- Sc5CN4 [I4/m]: r2SCAN r2SCAN resistivity of a square wire of width 8 nm at 300 K, including any spin-orbit correction 17.4 μΩ cm, electron transport relaxation time τtr at 300 K (Drude model, r2SCAN, incl. any SOC correction) 25.3 fs, phonon-limited resistivity at 77 K from the Ziman formula (r2SCAN, including any spin-orbit correction) 0.58 μΩ cm, Drude plasma energy at the r2SCAN level, with any correction for the spin-orbit interaction 3.36 eV, d ln ρe-ph/dT at T = 300 K (r2SCAN, SOC-corrected where applicable) 0.514 % per K, ρ_max/ρ_min over directions (r2SCAN, SOC-corrected where applicable) 2.66
- HfNb2C3 [P-3m1]: isotropic Eliashberg theory in PBEsol Tc (isotropic Migdal–Eliashberg) 4.4 K
- BaAuBi [P-6m2]: r²SCAN+rVV10 compression modulus 47 GPa
- Zr2NiGe2 [C2/m]: r²SCAN, for the best-conducting or the mean polarisation (remark: above a zero of ε1 at 0.99 eV that is too damped to count) lowest plasmon energy (best-conducting or mean polarization) 17.76 eV
- CaSn2O3 [Pnma]: perturbation theory (r²SCAN) AMSET input high-frequency relative permittivity 6.1
- Cu2Al [Cmcm]: linear response in r²SCAN electron-phonon coupling constant λ 0.27
- LaMn2Ge2 (104) surface [I4/mmm]: r2SCAN surface energy per unit area 1.12 J/m²
- ZrCuSn [Pnma]: G₀W₀@r²SCAN inelastic lifetime τ of 2 eV electrons in the G0W0 approximation 5.4 fs, G₀W₀ IMFP for 2 eV electrons 1.6 nm, G₀W₀ IMFP for 5 eV electrons 0.58 nm, hot-hole lifetime at 2 eV (G0W0) 7.4 fs, G0W0 hole inelastic mean free path at 2 eV 2.6 nm
- Zr4SiC2 [Cmcm]: r2SCAN theoretical density 6.11 g/cm3, E_hull (compound itself excluded from the hull) 58 meV atom⁻¹, atomisation energy per atom 6.99 eV per atom, DOS at the Fermi level 0.44 per eV per atom
- NaSi2N3 (110) surface [Cmc2_1]: r²SCAN+rVV10 surface energy per unit area 1.74 J/m²
- NbCo2B [P2_1/c]: r2SCAN rigidity modulus 150 GPa, modulus of elasticity in tension 372 GPa
- TaPdSi [Pnma]: r2SCAN net spin moment 0.00 μ_B/atom
- Cu3ZnV4O14 [P1]: r²SCAN+U highest magnetic moment on any atom 0.67 μ_B, magnetization 0.04 T, ferromagnetic stabilization energy relative to the lowest competing magnetic order -10 meV per magnetic atom
- CuMgGaSe3 [Cm]: r2SCAN electronic part of the relative permittivity at the r²SCAN level 7.22
- Na10CaSn12 [I-43m]: r²SCAN+rVV10 rigidity modulus 12 GPa, modulus of elasticity in tension 32 GPa
- TiW [Fd-3m]: r2SCAN volume per atom 16.1 Å³ per atom